Calculated properties

Crystal, Symmetry, Case, Theory, Remark, Result
ordered GaTe0.5Se0.5, "R3m, no. 160", "+2% biaxial strain in (0001), no Poisson relaxation", PBE+D3(BJ), -, lowest ω_opt(Γ) (< 0 if imaginary) 49.33 1/cm
ScCrB2O6, R-3, -, PBE+U, -, average volume per atom 9.7 Å3/atom
MnS, "R-3m, no. 166", -, r2SCAN meta-GGA, -, magnetic moment per atom 0.00 μB per atom
CaZnO2, "P3m1, no. 156", +2% equibiaxial strain in (0001), DFT (PBEsol), -, lattice constant a 3.290 angstrom; cell parameter along the c axis 15.10 angstrom; density ρ 4.839 g/cm^3; average nearest-neighbor distance 2.258 angstrom; shortest center-to-vertex distance in the O coordination polyhedron 2.215 angstrom; maximum first-shell O–neighbour separation r_max 2.360 angstrom
Al2CS, "R3m, no. 160", "-3.6% biaxial strain in (0001), no Poisson relaxation", PBE+D3, -, calculated VBM–CBM gap 0.63 eV
Sc5In2N7, C2/m, -, SevenNet-0 (machine-learned potential), -, lowest ω_opt(Γ) (< 0 if imaginary) 113.4 1/cm
1T-SnSe2, -, pressure: 2 GPa, PBE+D3(BJ), -, (V − V_0)/V_0 -5.136 %
PtCuAl5, "Cm, no. 8", lattice fixed to that of NiCuAl5, r2SCAN meta-GGA, -, density of states within about 0.2 eV of the Fermi energy 0.292 states/eV per atom
Fe5Pt3Ni4, "Pm, no. 6", -, MACE-MPA-0 (machine-learned potential), -, formation energy from the elements -0.13 eV/atom
HfMoSe4, -, "free-standing 2D crystal, lattice fixed to that of VMoSe4", HSE06 hybrid DFT, doubtful: this k-mesh is coarse for a metal, workfunction 5.84 eV
Au4CuAgSn6, "P3m1, no. 156", "ε_[0001] = +1.5%, uniaxial", DFT (PBEsol), -, strain averaged over the two transverse directions -0.434 %
Co2InNi, "Cmmm, no. 65", -, DFT (PBE), doubtful: it includes the strain energy of another functional's geometry, formation energy from the elements 0.28 eV/atom